DFT results

Task: estimate the G₀W₀@r²SCAN (with r²SCAN's spin-orbit coupling added) result for O2 Rb1 Sc1 (No. 194).
Answer: calculated G0W0+SOC direct band gap 6.38 eV and lowest direct bandgap relative to the fundamental bandgap (one-shot GW with spin-orbit interaction) 0.49 eV

Task: estimate the HSE06 result for Ni3 O6 Pb1 (No. 63).
Answer: calculated electronic band gap 1.75 eV

Q: What does GGA-PBE give for Heusler Ru2TiSn?
A: The atomic volume is 15.6 A^3/atom.

Q: What does r²SCAN+D4 give for As1 F3 (No. 198)?
A: The density is 2.96 g cm⁻³ and the E_hull (compound itself excluded from the hull) is 30 meV atom⁻¹.